Crystal	Symmetry	Case	Method	Result
GeSeS	P2₁/c, monoclinic	-	r2SCAN+rVV10	incompressibility 18 GPa
Na2Mn(SO4)2	C2/c	(001) surface	r2SCAN+U	ionisation energy 6.18 eV